Computed values

## clean (0001) face of Al₂O₃ in the alpha phase, C atom (bonded to 3 H and B; C-B 1.62 Å) of intact adsorbed BMe3, coverage 0.73 per nm²
PBEsol ΔSCF on r2SCAN+rVV10 geometries results
remark: not checked against measurements
core-level C 1s binding-energy shift (relative to C bonded to 3 H and B in gaseous BMe3): -1.40 eV

## 4H-SiC (P63mc), S on C's site next to a vacancy of C, 4H polytype, charge +2, on the C site with 4 Si at 1.89 Å and the C site with 4 Si at 1.88 to 1.90 Å, atom: C with 4 Si at 1.88 to 1.94 Å, 3.0 Å from the defect
HSE06 ΔSCF on r2SCAN geometries results
remark: such values missed their lab check
C 1s XPS chemical shift vs. the equivalent site in the defect-free crystal: 0.95 eV
C 1s core-level binding energy shift relative to the average over C sites in the perfect crystal: 0.98 eV

## (101) surface of α-cristobalite SiO₂ with a single-silanol density of 4.9 nm⁻², C atom (bonded to 3 H and C; 1.4 Å above the adsorbate-free surface's top heavy atom) of intact adsorbed AlEt2Cl, coverage 0.61 per nm²
PBEsol ΔSCF on r2SCAN+rVV10 geometries results
remark: not checked against measurements
core-level C 1s binding-energy shift (relative to C bonded to 3 H and C in gaseous AlEt2Cl, a mean over 2 such atoms): -0.76 eV

## bare monoclinic HfO2(-111), C atom (in C2H6N; bonded to 3 H and N; one of 2 alike) of the adsorbed product of the step Hf(NMe2)4 → Hf(NMe2)3* + NMe2*, coverage 0.76 per nm²
HSE06 ΔSCF on r2SCAN+rVV10 geometries results
remark: not checked against measurements; the product may have lower forms
carbon 1s core-electron binding-energy shift relative to C bonded to 3 H and N in gaseous Hf(NMe2)4, averaged over 8 such atoms: -1.07 eV

## Ru(0001) (clean surface), C atom (in C14H18Ru; bonded to H and 2 C, and to Ru of the surface; C-C 1.44 Å, C-surface Ru 2.26 Å; one of 2 alike) of reacted Ru(EtCp)2 (rearranged), coverage 0.99 per nm²
RPBE ΔSCF on r2SCAN+rVV10 geometries results
remark: not checked against measurements; other products may be lower
core-level C 1s binding-energy shift (relative to C bonded to H, 2 C and Ru in gaseous Ru(EtCp)2, a mean over 8 such atoms, after adding the adsorbate-free surface's work function): -0.74 eV

## SiO₂ layer on the 4H-SiC(11̄00) surface, C atom (bonded to 4 Si at 1.80 to 1.91 Å; 1.8 Å from the defect's centre; 0.3 Å into the 4H-SiC from the interface) at a Si dangling bond (backed by three C) (charge +1; 0.6 Å into the 4H-SiC from the interface) in a stack
r2SCAN ΔSCF on HSE06 geometries results
remark: atoms' shifts narrowly missed their lab check; one small model of the interface
C 1s BE shift vs. the same atom without the defect: 1.02 eV

## hydroxylated anatase TiO2(001), with 4.7 terminal OH per nm², C atom (bonded to H, O and C) of intact adsorbed MeCHO, coverage 0.78 per nm²
PBEsol ΔSCF on r2SCAN+rVV10 geometries results
remark: not checked against measurements; the real surface's full reconstruction is left out; at best metastable, as a reacted form is lower; less sure, as electrons probably drifted into a level that the hole pulls down
core-level C 1s binding-energy shift (relative to C bonded to H, O and C in gaseous MeCHO): -0.81 eV

## clean β-Si₃N₄(0001) slab, C atom (bonded to 2 H, C and Al; one of 2 alike) of intact adsorbed AlEt3, coverage 0.67 per nm²
PBEsol ΔSCF on r2SCAN+rVV10 geometries results
remark: not checked against measurements; the surface is metastable, as it has a lower form; at best metastable, as a reacted form is lower
ΔEB(C 1s) with C bonded to 2 H, C and Al in gas-phase AlEt3 as zero: 0.12 eV